Computed values

- BaBi2S4 (Cmcm, orthorhombic): r²SCAN shifted to the HSE06 gap + SOC calculated energy difference ΔE (absorption onset minus band gap) 0.16 eV, lowest photon energy with direct absorption coefficient α_dir ≥ 10 μm⁻¹ 1.86 eV, optical absorption coefficient for vertical transitions at a wavelength of 589 nm 20 per μm, ideal solar cell efficiency for a 0.5 μm thick absorber with direct absorption only 22.7 %